{"formula": "ZnTe", "sg": "F4̄3m", "case": "boron substituting for tellurium", "xc": "DD-RSH-CAM + a hydrogenic model with r2SCAN's band mass", "remark": "spin-orbit coupling matters here, and is left out", "transition level above valence band (0/-1) [eV]": 0.07, "transition level below conduction band (0/-1) [eV]": 2.73}
{"formula": "the gas-phase dissociation AlH3(thf)⁺ → AlH2(thf) + H⁺", "case": "thf: tetrahydrofuran", "xc": "ωB97M-V//ωB97X-D3(BJ)", "remark": "not checked against measurements", "dissociation energy at 0 K [eV]": 8.82}
{"formula": "amorphous Ga₂O₃", "case": "O atom (neighbours Ga at 1.86 Å (which has 4 O), Ga at 1.90 Å (4 O), Ga at 1.94 Å (5 O)), defect-free, melt-quenched sample 4, broadened by 1 eV, energy scale aligned to the experimental peak of ZnO", "xc": "r2SCAN with half a core hole", "remark": "not checked against measurements; a learned potential made the glass", "peak cross-section of the O K-edge absorption (the only peak) [Mb]": 1.61}
{"formula": "Ru(C₂H₄)F₄(ads) → RuF₄(ads) + C₂H₄(ads) on Ru(0001)", "xc": "rev-vdW-DF2", "Ru-C distance in the transition state (breaking bond) [Å]": 2.99, "magnitude of the transition state's imaginary frequency (rigid slab) [cm-1]": 57, "net Bader charge on the adsorbate in the transition state [e]": -1.38, "zero-point correction to the forward barrier [eV]": -0.11}
{"formula": "reaction Ir(MeCp)(cod)(g) + 127/8 O2(g) → Ir(s) + 14 CO2(g) + 23/4 H2(g) + 15/4 H2O(g)", "case": "cod: 1,5-cyclooctadiene", "xc": "CCSD(T) with measured sublimation enthalpies", "reaction enthalpy at 298 K [eV]": -68.52}
{"formula": "amorphous Si₃N₄ with 4.3 NH₂ and 4.3 NH per 100 Å² of surface", "case": "reaction N-[C2H6ClSi]* + MoCl5 → N-MoCl4* + [C2H6ClSi]Cl at a full inhibitor layer of dichlorodimethylsilane (bound by SiMe2Cl2 + H* → SiC2H6Cl* + HCl; 2.6 per nm²), less one molecule per cell,, slab cell with a surface area of 1.16 nm²", "xc": "HSE06-D3(BJ)//r2SCAN+rVV10", "remark": "not checked against measurements; a structure isn't fully relaxed; from a constrained structure, not a true saddle; its edge-sharing tetrahedra may be unusually reactive; one patch of a glass that a learned potential made; the slab has a lower form", "transition-state energy (relative to the separated reactants) [eV]": 3.16, "activation barrier (from the adsorbed state) [eV]": 4.55}
{"formula": "SrHfO₃ with the perovskite structure", "case": "+2% biaxial strain in the (001) film plane, Pnma symmetry, axes of the pseudocubic cell with a ≤ b", "xc": "LDA", "remark": "not checked against measurements", "lattice constant a [Å]": 4.117, "lattice constant b [Å]": 4.117, "lattice constant c [Å]": 3.985, "volume per formula unit [Å³]": 67.56, "mean bond angle at the anions that join octahedra [degrees]": 156.5}
{"formula": "the gas-phase dissociation SiCl3(OH)⁻ → SiCl3 + OH⁻", "xc": "ωB97M-V//ωB97X-D3(BJ)", "remark": "not checked against measurements", "dissociation energy at 0 K [eV]": 4.26}
{"formula": "one Ge atom replacing one Al atom 5.4 Å under the Al-terminated (110) face of Al₃Ti", "xc": "r2SCAN+rVV10 on rescaled rev-vdW-DF2 geometries", "remark": "the same calculation in rev-vdW-DF2 missed its lab check on pure metals", "substitution energy (Ge taken from solid Ge, Al returned to solid Al) [eV]": -0.05}
{"formula": "bare RuAl(110)", "case": "surface Ru atom (bonded to H, 6 Al and 4 Ru, and to Si of the adsorbate; 0.1 Å above the adsorbate-free surface's top heavy atom; one of 2 alike) beside reacted SiH3(NEt2) (split into C4H11NSi (on Al and Ru) and 2 × H (on Ru)), coverage 1.00 per nm²", "xc": "r2SCAN ΔSCF on r2SCAN+rVV10 geometries", "remark": "its lab check passed, but had no case like this; other products may be lower", "core-level Ru 3d5/2 binding-energy shift (relative to the substrate's own line) [eV]": 0.28, "initial-state part of the Ru 3d5/2 shift (relative to the substrate's own line) [eV]": 0.20, "final-state (screening) part of the Ru 3d5/2 shift (relative to the substrate's own line) [eV]": 0.08}
{"formula": "the gas-phase reaction Ti(NH2)4 → Ti(NH2)3 + NH2", "xc": "r2SCAN-D4//PBE0-D3(BJ)", "remark": "not checked against measurements", "bond dissociation enthalpy at 298 K [kJ/mol]": 357.3}
{"formula": "clean GaAs(001)-c(4×4)β", "case": "neutral Si atom on Ga's site, 1.28 nm² cell", "xc": "HSE06-D3(BJ)//r2SCAN+rVV10", "remark": "r2SCAN+rVV10 missed its lab check; its electronic state is in doubt", "segregation energy from the ninth atomic layer to the third atomic layer (negative if favourable) [eV]": -0.91, "segregation energy from the ninth atomic layer to the fifth atomic layer (negative if favourable) [eV]": -0.37, "segregation energy from the ninth atomic layer to the seventh atomic layer (negative if favourable) [eV]": -0.20}
{"formula": "amorphous InGaZnO₄ with a low mass density of 5.53 g cm⁻³", "case": "In atom (bonded to 6 O; 3.66 Å from the defect) at an O vacancy holding one H (charge -1; as H on metal; the missing O was bonded to 3 In and 1 Ga; nearest metals Ga at 1.9 Å, In at 2.6 Å, In at 2.7 Å, In at 3.1 Å and Ga at 3.2 Å)", "xc": "r2SCAN", "remark": "such values missed their lab check, which had only other elements; a learned potential made the glass; metals trap two of the electrons, and in HSE06 such forms are almost never as stable as charge +1; includes a lasting rearrangement of the glass", "quadrupole coupling C_Q of ¹¹⁵In [MHz]": 248, "field-gradient asymmetry η": 0.38}
{"formula": "ZrO₂:(La,Nb) in the polar Pca2₁ phase, on 3.12% and 3.12% of cation sites respectively", "case": "zero external stress, random alloy modelled by one Zr₃₀LaNbO₆₄ SQS", "xc": "r2SCAN+rVV10", "remark": "not checked against measurements", "Hill bulk modulus [GPa]": 202, "Hill shear modulus [GPa]": 104}
{"formula": "formation of the SeF₂⁺/F⁻ ion pair in electron collisions with free SeF₃ molecules", "xc": "B2GP-PLYP-D3(BJ)//ωB97X-D3(BJ)", "remark": "not checked against measurements", "thermochemical threshold energy at 0 K [eV]": 9.11}
{"formula": "MgF₂(110)", "case": "top Mg atom (originally bonded to 5 F) carrying 1 I (the surface has 1 F fewer), A = 1.58 nm² per surface cell", "xc": "r2SCAN+rVV10", "Bader charge of the Mg atom [e]": 1.79, "outward displacement of the Mg atom [Å]": 0.09, "length of the Mg atom's shortest bond to the surface [Å]": 1.98, "number of the Mg atom's remaining bonds to the surface": 5}
{"formula": "amorphous In-Zn oxide (In:Zn = 1:5)", "case": "O atom (bonded to 1 In and 3 Zn; to 2 In and 2 Zn without the defect; 1.81 Å from the defect) at an O vacancy (charge +2; the missing O was bonded to 4 Zn; nearest metals Zn at 1.7 Å, Zn at 2.1 Å, Zn at 2.9 Å, Zn at 2.9 Å and Zn at 3.0 Å)", "xc": "r2SCAN", "remark": "not checked against measurements; a learned potential made the glass; without the cell's charged background, about 0.2 eV higher per unit of positive charge; with the core hole its sign may differ", "initial-state O 1s binding-energy shift (relative to its element's mean in the defect-free film) [eV]": 0.13, "initial-state O 1s binding-energy shift (relative to the same atom without the defect) [eV]": 0.33}
{"formula": "a-InGaZnO (In:Ga:Zn = 2:1:2)", "case": "Ga atom (bonded to 5 O at 1.90 to 1.99 Å), quenched structure 4, no defects", "xc": "r2SCAN", "remark": "such values missed their lab check; a learned potential made the glass; the sign means little, as η is near 1", "quadrupole coupling C_Q of ⁷¹Ga [MHz]": -8.0, "field-gradient asymmetry η": 0.97}
{"formula": "amorphous In-Ga-Zn oxide (In:Ga:Zn = 3:1:1)", "case": "In atom (bonded to 5 O at 2.03 to 2.30 Å), defect-free, quenched sample 4", "xc": "LAK on r2SCAN geometries", "remark": "such values missed their lab check, which had only other elements; a learned potential made the glass", "quadrupole coupling C_Q of ¹¹⁵In [MHz]": -197}
{"formula": "t-phase (P42/nmc) ZrO₂ with Y and Si dopants on 6.25% and 3.12% of the cation sites and compensating vacancies on 1.56% of the O sublattice", "case": "zero external stress, random alloy modelled by one Zr₂₉Y₂SiO₆₃ SQS", "xc": "LDA", "remark": "the same calculation in r2SCAN+rVV10 missed its lab check", "energy relative to the polar Pca21 phase [meV per formula unit]": -45.6}
{"formula": "a free-standing (-111) film of 3 cation layers cut from monoclinic (P21/c) HfO2", "case": "with 4 H2O taken up on each face per 44 Å² cell", "xc": "r2SCAN+rVV10", "remark": "not checked against measurements; some molecules are loosely bound and turn easily; sensitive to the arrangement of H", "mean bond length of O bound to 3 cations (at the face with the lower vacuum level) [Å]": 2.11, "mean Bader charge of O bound to 3 cations (at the face with the lower vacuum level) [e]": -1.31, "mean bond length of O bound to 4 cations (at the face with the lower vacuum level) [Å]": 2.18, "mean Bader charge of O bound to 4 cations (at the face with the lower vacuum level) [e]": -1.35, "mean bond length of OH bound to 1 cation (at the face with the lower vacuum level) [Å]": 2.15, "mean Bader charge of OH bound to 1 cation (at the face with the lower vacuum level) [e]": -0.68}
{"formula": "gaseous NbOF3⁻", "case": "doublet, anion of: trifluorooxoniobium", "xc": "ωB97X-D3(BJ)", "largest F-Nb-O angle [degrees]": 129}
{"formula": "the aqueous cleavage of the Si-C bond of SiF3-CH3 (a cluster model of a low-k organosilicate) by water", "case": "1 further explicit water, in pure water, associative path", "xc": "ωB97M-V/C-PCM//B3LYP-D4", "remark": "this method missed its lab check", "Gibbs energy of the reactant complex relative to the separated reactants (25 °C) [kJ/mol]": 23.3, "Gibbs energy of the first transition state relative to the separated reactants (2 Si-O bonds form, 25 °C) [kJ/mol]": 66.7, "Gibbs energy of the intermediate relative to the separated reactants (adduct, 25 °C) [kJ/mol]": 65.7, "Gibbs energy of the second transition state relative to the separated reactants (Si-C breaks and H transfer, 25 °C) [kJ/mol]": 184.9, "Gibbs energy of the product complex relative to the separated reactants (25 °C) [kJ/mol]": -65.6}
{"formula": "the second intermediate in the aqueous cleavage of the Si-O bond of SiF3-OPO(OH)2 (a cluster model of phosphosilicate glass) by F⁻", "case": "3 further explicit waters, etchant at 1 mol/L, associative path; at this point: adduct", "xc": "ωB97M-V/SMD//B3LYP-D4", "Si-O Wiberg bond order (bond to the leaving group)": 0.61, "intrinsic atomic orbital charge on the central Si [e]": 2.02, "intrinsic atomic orbital charge on the leaving O [e]": -0.98}